First-principles data

With HSE06, we obtain for AsLi6P (No. 38) a theoretical band-gap energy of 1.17 eV.
With r2SCAN, we obtain for the (110) face of half-Heusler RuSbV (No. 216) (t_film = 12.7 Å) an average nearest-neighbor distance ⟨dNN⟩ of 2.469 Å, a slab thickness between the outermost nuclei of 11.18 Å and a separation of the closest pair of atoms of 2.272 Å.
Calculations on selenium at the iodine position (SeI) in IORb3 (No. 221) (1 out of 8) with r2SCAN yield a ΔE_sub of 0.79 eV.
Calculations on the (100) face of AsNpS (No. 129) (t_film = 5.7 Å) with PBEsol+SOC (remark: doubtful: differences from other cells or methods may come from unequal k-meshes, smearings or other settings) yield a N(E) within ~0.2 eV of EF of 1.556 states/eV per atom, a highest spin magnetic moment among all atomic sites of 3.195 Bohr magnetons and a largest absolute orbital contribution to an atom's magnetic moment of 3.359 Bohr magnetons.